Calculated properties

amorphous SiO₂ with 1.4 × 10¹⁴ free OH groups/cm², etch step (*O)3SiF + HF(g) + H2O(g) → (*O)2SiF2 + *OH + H2O(g) (HF breaking the Si-O back bond, with H2O as the proton's relay), Si center, neighbors before reaction F (1.58 Å), O (1.63 Å), O (1.63 Å) and O (1.65 Å), scission of the 1.65 Å bond, 1.45 nm² cell | r²SCAN+rVV10 (remark: one patch of a glass that a learned potential made; one site of one small amorphous model; other bonds change too; the saddle covers only part of the step; the surface is metastable, as it has a lower form) | change in the cell's outward dipole (at the transition state, from the surface before the step): 0.22 e Å
Si₂H₆* → SiH₃SiH₂* + H* on Si-terminated PtSi(011) (b < a < c) with 6.3 Cl nm⁻² preadsorbed, cell cross-section 1.58 nm^2 | RPBE//rev-vdW-DF2 (remark: the clean surface was searched harder than the layer; it binds differently on the clean surface) | energy of the transition state less that on the clean surface, both relative to the gas: 0.99 eV
Ga₂O₃ in the amorphous phase, O atom (bonded to 3 Ga at 1.79 to 1.92 Å), no defects, quench #5 | DFT-r2SCAN (remark: such values missed their lab check; a learned potential made the glass) | quadrupole coupling C_Q of ¹⁷O: 4.52 MHz | field-gradient asymmetry η: 0.63
(1̄11)-oriented monoclinic HfO₂ after surface hydroxylation (2.3 × 10¹⁴ terminal and 2.3 × 10¹⁴ bridging OH groups/cm²), Si atom (bonded to 2 H and 2 N, and to O of the surface) of intact adsorbed SiH2(NEt2)2, at a coverage of 0.57/nm² | r²SCAN ΔSCF on r²SCAN+rVV10 geometries (remark: not checked against measurements) | core-level Si 2p3/2 binding-energy shift (relative to Si bonded to 2 H and 2 N in gaseous SiH2(NEt2)2): -0.42 eV | initial-state part of the Si 2p3/2 shift (relative to Si bonded to 2 H and 2 N in gaseous SiH2(NEt2)2): 0.86 eV | final-state (screening) part of the Si 2p3/2 shift (relative to Si bonded to 2 H and 2 N in gaseous SiH2(NEt2)2): -1.28 eV
amorphous In-Ga-Zn oxide (In:Ga:Zn = 3:2:1), O atom (bonded to 1 In and 2 Ga; 3.83 Å from the defect) at interstitial H (charge +1; as a hydroxyl; nearest metals Zn at 2.4 Å, In at 2.6 Å, Zn at 2.8 Å, Ga at 3.2 Å and Ga at 3.4 Å) | DFT-r2SCAN (remark: not checked against measurements; a learned potential made the glass; without the cell's charged background, about 0.2 eV higher per unit of positive charge; with the core hole its sign may differ) | initial-state O 1s binding-energy shift (relative to its element's mean in the defect-free film): 0.55 eV | initial-state O 1s binding-energy shift (relative to the same atom without the defect): 0.24 eV
amorphous multicomponent oxide with In, Ga and Zn cations in a mole ratio of 5:1:3, In atom (bonded to 5 O; 2.48 Å from the defect) at interstitial H (charge -1; as a hydroxyl; nearest metals Zn at 2.3 Å, Zn at 2.4 Å, In at 2.5 Å, Zn at 2.7 Å and Ga at 2.8 Å) | DFT-r2SCAN (remark: not checked against measurements; a learned potential made the glass; the structure isn't a minimum in HSE06; it may ionize in a larger cell; metals trap two of the electrons, and in HSE06 such forms are almost never as stable as charge +1; includes a lasting rearrangement of the glass; without the cell's charged background, about 0.2 eV higher per unit of positive charge; with the core hole its sign may differ) | initial-state In 1s binding-energy shift (relative to its element's mean in the defect-free film): 0.21 eV | initial-state In 1s binding-energy shift (relative to the same atom without the defect): 0.15 eV
thermal ALD of Ti₅Si₃ from sequential [Ti(N(CH₃)₂)4] and then Si₃H₈ pulses on mixed Si/Ti-terminated Ti₅Si₃(0001), doses: 10 Pa for 2 s then 100 Pa for 10 s, with 5 s purges | a mean-field microkinetic model on r²SCAN+rVV10//rev-vdW-DF2 (worse than guessing on published processes) (remark: this model missed its lab check; the model has no sink for the precursor's carbon, so any that stays limits growth; no growth of Ti5Si3; that may be false, as this functional puts deposition too far uphill) | net Si growth per cycle (200 °C): 0.00 atoms/nm² | net Ti growth per cycle (200 °C): 0.00 atoms/nm²
Ge, Sn_{Ge}–Hᵢ center, at the measured lattice, charge 0, spin 1/2, about C3v symmetry, nucleus: Sn with 4 Ge at 2.60 to 2.84 Å, part of the defect and with the most spin | r²SCAN on HSE06 geometries (remark: this charge is never the stable one; sensitive to the k-mesh; rough, as it's sensitive to the k-mesh; the isotropic part lacks core polarization) | isotropic ¹¹⁹Sn hyperfine coupling a: -2080 MHz | axial ¹¹⁹Sn hyperfine coupling b (A∥ = a + 2b): -244 MHz
ZrO₂(1̄11) (monoclinic, hydroxylated, bridging OH at 4.5 nm⁻²), surface O atom (bonded to 3 Zr, and to Si of the adsorbate; 0.7 Å below the adsorbate-free surface's top heavy atom) beside intact adsorbed SiCl4, at a coverage of 0.75/nm² | HSE06 ΔSCF on r²SCAN+rVV10 geometries (remark: its lab check passed, but had no case like this; partly dissociated, with a bond stretched by over 18%; a bond of the surface opens) | core-level O 1s binding energy (from the vacuum level of the adsorbate-free surface, calibrated to one measured line): 535.51 eV | core-level O 1s binding-energy shift (relative to the substrate's own line): 0.88 eV
gas-phase dissociation La(NH2)(OEt)2⁻ → La(NH2)(OEt) + OEt⁻ | ωB97M-V//ωB97X-D3(BJ) (remark: not checked against measurements) | dissociation energy at 0 K: 3.45 eV
gas-phase reaction HfCpCl3 + Si(NH2)(OSiH3)3 → Hf(NH2)CpCl2 + SiCl(OSiH3)3, second reactant: a molecular model of an amino group on oxide; surface modeled: silicon oxynitride | ωB97X-D3(BJ) | reaction entropy at 298 K and 1 bar: -8.1 J/(mol K)
clean molybdenum (110) surface, ordered monolayer of the carboxylic acid C12H25NO2 (R-COOH → RCOO* + ½ H2, R = 11-aminoundecyl), coverage 4.77 molecules nm⁻², 1 per surface cell | BEEF-vdW on rev-vdW-DF2 geometries (remark: not checked against measurements; a carboxylate has bent over, and binds through its carbon too) | reaction energy per molecule (from the uncoated surface and the gas, negative if favourable): -2.46 eV